Computed values

YTaGe in I4/mmm by HSE06 hybrid DFT -> electronic density of states near the Fermi level (within about 0.2 eV) 0.657 states/eV per atom
C3H5ClN2O in P21/c by HSE06+D3 -> average electron effective mass 2.09 m_e
BaAu3Ni2 in P6/mmm by DFT (PBEsol) -> c33 198.3 GPa, c44 60.12 GPa, Poisson's ratio from the Hill-averaged bulk and shear moduli 0.326, v_L (polycrystal) 3.761 km/s, shear sound speed (polycrystalline) 1.911 km/s, Debye temperature from elastic wave velocities 241.0 K
Pt9LiAg2 in P-3m1 by r2SCAN meta-GGA -> cell volume per atom 15.2 Å³/atom